Computed values

| Compound | Symmetry | System | Functional | Remark | Result |
|---|---|---|---|---|---|
| orthorhombic Y2GeSb | Cmcm | - | r2SCAN | - | formation energy -1.14 eV atom⁻¹ |
| tetragonal LaUAs2 (110) | P4/mmm | 5.9 Å film | SevenNet-0 (machine-learned potential) | - | surface formation energy 0.60 J/m2 |
| orthorhombic Mg2ZnSi (010) | Amm2 | 11.7 Å film | HSE06 | doubtful: it includes the strain energy of another functional's geometry | surface formation energy 0.93 J/m2 |
| indium phosphide (InP) | - | film with its surfaces parallel to the (110) planes, about 10 Å thick | PBEsol | - | cell parameter a 4.157 Å; cell length b 5.878 Å; mean nearest-neighbour (NN) spacing 2.528 Å; thickness t measured between outermost atomic centres 8.763 Å |
| L12 Pd3Sn | - | Ta dopant on a Pd site, 1 in 24 | r2SCAN | - | cell parameter a 4.013 Å; doped-site bond distance d_avg, averaged over the 12 nearest neighbours 2.836 Å; change in cell volume per atom 0.819 % |
| trigonal ZrMoS4 | P-3m1 | - | HSE06 | - | electronic density of states near the Fermi level (within about 0.4 eV) 0.164 states/eV per atom |
| monoclinic Hf3Zr2S5Se5 | Cm | - | rev-vdW-DF2 | - | computed min. direct gap 0.552 eV |
| Mo5Al | C2/m | - | HSE06 | - | volume per atom 15.3 Å³ per atom |